First-principles data

crystal & space group & system & method & remark & substitution energy [eV] \\
\hline
zinc blende AlAs & F$\bar{4}$3m, cubic & P at the As position, on 1 of 16 sublattice sites & PBE+D3(BJ) & doubtful: it includes the strain energy of another functional's geometry & -0.29 \\
RuCuAl$_{4}$ & R$\bar{3}$m, rhombohedral & Cd at the Al position (4-fold site), on 1 of 16 sublattice sites & SevenNet-0 (machine-learned potential) & - & 0.74 \\
ordered TiSi$_{0.75}$Ge$_{0.25}$ & Fmmm, orthorhombic & Ni at the Ge position, on 1 of 4 sublattice sites & PET-OMat-S (machine-learned potential) & - & -0.52 \\
ordered Na$_{0.5}$Li$_{0.5}$NbO$_{3}$ & R3, rhombohedral & Mg at the Li position, on 1 of 4 sublattice sites & RPBE & doubtful: it includes the strain energy of another functional's geometry & 0.03 \\
NbSiAs & P4/nmm, tetragonal & Ge at the Si position, on 1 of 8 sublattice sites & r2SCAN & - & 0.44 \\
HfTa$_{4}$NbC$_{6}$ & P2/m, monoclinic & B at the C position (site 1 of 4), on 1 of 12 sublattice sites & vdW-DF & doubtful: it includes the strain energy of another functional's geometry & 0.02 \\
hcp Au & - & Pd at a substitutional site, on 1 of 36 sublattice sites & PBEsol & - & -0.35 \\
TiV$_{3}$O$_{8}$ & Cmmm, orthorhombic & Cl at the O position (site 3 of 3), on 1 of 16 sublattice sites & PBEsol & - & 2.36 \\
MgZnO2 & P3m1 & Al substituting for Zn (site 1 of 2), 1 in 8 & MACE-MPA-0 (machine-learned potential) & - & -2.69 \\
CdHgTe2 & P3m1 & Al substituting for Hg, 1 in 9 & LDA & doubtful & -0.09 \\
SnSSe & P3m1, trigonal & P at the S position (site 1 of 2), on 1 of 8 sublattice sites & PBE+D3(BJ) & - & 1.88 \\
ZrO2 & P42/nmc & P substituting for O, 1 in 16 & PBEsol & - & 8.43 \\
GeSi$_{2}$ & P1, triclinic & Sn at the Si position (site 2 of 8), on 1 of 16 sublattice sites & PET-OMat-S (machine-learned potential) & - & 0.50 \\
MgZn2O3 & P3m1 & Au substituting for Mg (site 1 of 2), 1 in 6 & PBE & - & 7.20 \\
AgCuIn4 & I422 & Pt substituting for Ag, 1 in 4 & PET-OMAD-S (machine-learned potential) & - & -1.29 \\
HfTaNb2N4 & P3m1 & S substituting for N (next to 3 Hf and 3 Nb), 1 in 16 & PBEsol & - & 3.47 \\
Sn$_{6}$Ge$_{3}$Si$_{5}$ & P1, triclinic & Al at the Sn position (site 5 of 6), on 1 of 12 sublattice sites & LDA & doubtful: it includes the strain energy of another functional's geometry & 0.07 \\
cubic antiperovskite Li$_{3}$OCl & - & N at the O position, on 1 of 8 sublattice sites & r2SCAN & - & 6.35 \\
TiGaAl & I$\bar{4}$m2, tetragonal & Sn at the Al position (next to 8 Al and 4 Ti), on 1 of 8 sublattice sites & PBE & - & 1.07 \\
ordered Ga$_{0.5}$Al$_{0.5}$P$_{0.5}$As$_{0.5}$ & Pmm2, orthorhombic & In at the Al position, on 1 of 8 sublattice sites & SCAN & doubtful: it includes the strain energy of another functional's geometry & 0.81 \\
rhombohedral KNbO3 & R3m & W substituting for Nb, 1 in 7 & LDA & doubtful: it includes the strain energy of another functional's geometry & 1.69 \\
TiTaSi$_{4}$ & C2, monoclinic & Zr at the Ti position, on 1 of 5 sublattice sites & r2SCAN & - & 0.00 \\
ordered Ge$_{0.5}$Si$_{0.5}$O$_{2}$ & Cmmm, orthorhombic & Sb at the Si position, on 1 of 4 sublattice sites & MACE-MPA-0 (machine-learned potential) & - & 4.75 \\
Sc2InN3 & Immm & O substituting for N (site 1 of 2), under +2.4% of biaxial strain in the (001) plane ({110} on the underlying cubic axes), 1 in 15 & MACE-MPA-0 (machine-learned potential) & - & -3.04 \\
TaSiAs & P4/nmm, tetragonal & Nb at the Ta position, on 1 of 8 sublattice sites & r2SCAN & - & -0.32 \\
β-MgCl$_{2}$ & P$\bar{3}$m1, trigonal & Ga at the Mg position, on 1 of 9 sublattice sites & PET-OMat-S+D3(BJ) (machine-learned potential) & - & 3.65 \\
ordered Mg$_{0.5}$Zn$_{0.5}$Se & P6$_{3}$mc, hexagonal & Na at the Mg position, ε$_{biaxial}$ = +1.2%, strain plane (0001) in the ordered-cell basis, doping level 1/8 & PET-OMat-S (machine-learned potential) & - & 1.41 \\
CoNi$_{3}$Si$_{8}$ & Pm$\bar{3}$m, cubic & Mn at the Ni position, on 1 of 6 sublattice sites & PBE & doubtful: it includes the strain energy of another functional's geometry & 0.45 \\
CsCl-type CaHg & Pm$\bar{3}$m, cubic & Ga at the Hg position, on 1 of 16 sublattice sites & MACE-MPA-0 (machine-learned potential) & - & 0.22 \\
TaMoSe$_{3}$Te & P3m1, trigonal & Bi at the Te position, on 1 of 4 sublattice sites & LDA & doubtful: it includes the strain energy of another functional's geometry & 0.47 \\
TaGeSi & P3$_{2}$12, trigonal & vanadium at the Ta position, on 1 of 9 sublattice sites & LAK & doubtful: it includes the strain energy of another functional's geometry & 0.22 \\
AgNO$_{2}$ & Imm2, orthorhombic & C at the N position, on 1 of 8 sublattice sites & r2SCAN+D3(BJ) & - & -1.35 \\